Computed values

Calculations on ThCaBr6 (Pmma) with r2SCAN+rVV10 yield a D_calc of 5.36 g cm⁻³, a formation energy with respect to competing phases of 44 meV per atom and a cohesive energy of the solid of 4.21 eV/atom.

With r²SCAN, we obtain for Mo13Nb3 (Pm-3m) a D_calc of 9.90 g cm⁻³, a formation energy with respect to competing phases of -1 meV per atom, a cohesive energy of the solid of 5.85 eV/atom and a density of states at the Fermi level of 0.52 per eV per atom.

Calculations on MnCu2Te2 (F-43m) with r²SCAN yield a D_calc of 6.66 g cm⁻³, a formation energy with respect to competing phases of 39 meV per atom and a cohesive energy of the solid of 3.36 eV/atom.

With r2SCAN+rVV10, we obtain for VS3 (P21/m) a D_calc of 3.43 g cm⁻³, a formation energy with respect to competing phases of 23 meV per atom and a cohesive energy of the solid of 4.33 eV/atom.

Calculations on CdAg2GeTeSe3 (P1) with r2SCAN+rVV10 yield a D_calc of 5.90 g cm⁻³, a formation energy with respect to competing phases of 30 meV per atom and a cohesive energy of the solid of 3.09 eV/atom.

Calculations on SbSiTe3 (R-3) with r²SCAN yield a D_calc of 5.18 g cm⁻³, a formation energy with respect to competing phases of -19 meV per atom and a cohesive energy of the solid of 2.95 eV/atom.

Calculations on hcp Re (P63/mmc) with r2SCAN+rVV10 yield a D_calc of 21.19 g cm⁻³, a cohesive energy of the solid of 8.00 eV/atom and a density of states at the Fermi level of 0.706 per eV per atom. Experiment gives Re (P63/mmc) a density of 20.8 g/cm³ (298 K) and a cohesive energy of 8.03 eV per atom (0 K).

Calculations on Lu8Y7MnO24 (C2/m) with r2SCAN0 yield a D_calc of 7.16 g cm⁻³ and a formation energy with respect to competing phases of 133 meV per atom.

Calculations on BiAu2Ca2 (P4/mbm) with r2SCAN+rVV10 yield a D_calc of 9.24 g cm⁻³, a formation energy with respect to competing phases of 41 meV per atom, a cohesive energy of the solid of 3.72 eV/atom and a density of states at the Fermi level of 0.31 per eV per atom.

Calculations on Sc2N (Fd-3m) with r²SCAN yield a D_calc of 3.62 g cm⁻³, a formation energy with respect to competing phases of 46 meV per atom, a cohesive energy of the solid of 5.70 eV/atom and a density of states at the Fermi level of 0.70 per eV per atom.

With r²SCAN, we obtain for Ta3ZrC4 (Cmmm) a D_calc of 12.29 g cm⁻³, a formation energy with respect to competing phases of 0 meV per atom, a cohesive energy of the solid of 8.29 eV/atom and a density of states at the Fermi level of 0.30 per eV per atom.

With r2SCAN+rVV10, we obtain for La2TeI2 (R-3m) a D_calc of 5.68 g cm⁻³, a formation energy with respect to competing phases of -5 meV per atom, a cohesive energy of the solid of 4.51 eV/atom and a density of states at the Fermi level of 0.50 per eV per atom.

With HSE06, we obtain for Cu2Y7Te2 (Imm2) a D_calc of 5.54 g cm⁻³ and a formation energy with respect to competing phases of -3 meV per atom.

Calculations on ecandrewsite (zinc metatitanate) with r²SCAN yield a D_calc of 5.19 g cm⁻³, a formation energy with respect to competing phases of 8 meV per atom and a cohesive energy of the solid of 5.57 eV/atom. Measurements on it find a density of 5.16 g/cm³.

With r2SCAN+rVV10, we obtain for CaCu5-type lanthanum pentanickel a D_calc of 8.66 g cm⁻³, a formation energy with respect to competing phases of -29 meV per atom, a cohesive energy of the solid of 5.03 eV/atom and a density of states at the Fermi level of 0.69 per eV per atom. Experimentally, it has a density of 8.3 g/cm³ (298 K, as-cast).

Calculations on FeMn2Ge3 (P3) with r²SCAN yield a D_calc of 7.67 g cm⁻³, a formation energy with respect to competing phases of 122 meV per atom, a cohesive energy of the solid of 3.80 eV/atom and a density of states at the Fermi level of 0.46 per eV per atom.

Calculations on Zr3WN6 (Iba2) with r²SCAN yield a D_calc of 7.10 g cm⁻³, a formation energy with respect to competing phases of 20 meV per atom and a cohesive energy of the solid of 6.77 eV/atom.

Calculations on Rh2Ni3 (R-3m) with r²SCAN yield a D_calc of 10.44 g cm⁻³, a formation energy with respect to competing phases of 43 meV per atom, a cohesive energy of the solid of 4.93 eV/atom and a density of states at the Fermi level of 0.95 per eV per atom.

With r²SCAN, we obtain for Zn2AuAlS4 (I-42m) a D_calc of 4.97 g cm⁻³, a formation energy with respect to competing phases of 73 meV per atom and a cohesive energy of the solid of 3.55 eV/atom.

Calculations on CrV5 (Cmmm) with r²SCAN yield a D_calc of 6.51 g cm⁻³, a cohesive energy of the solid of 4.46 eV/atom and a density of states at the Fermi level of 1.26 per eV per atom.

Calculations on Mg3Pd4In2 (R-3m) with r2SCAN+rVV10 yield a D_calc of 7.72 g cm⁻³, a formation energy with respect to competing phases of -3 meV per atom, a cohesive energy of the solid of 3.82 eV/atom and a density of states at the Fermi level of 0.25 per eV per atom.

With r²SCAN, we obtain for NaGdHgF6 (P3) a D_calc of 7.22 g cm⁻³, a formation energy with respect to competing phases of -4 meV per atom and a cohesive energy of the solid of 4.38 eV/atom.

Calculations on Sr16Ge7RuO32 (P1) with r2SCANh yield a D_calc of 5.02 g cm⁻³.

Calculations on Sc2Se2S (C2/m) with r2SCAN+rVV10 yield a D_calc of 4.08 g cm⁻³, a formation energy with respect to competing phases of 7 meV per atom and a cohesive energy of the solid of 5.43 eV/atom.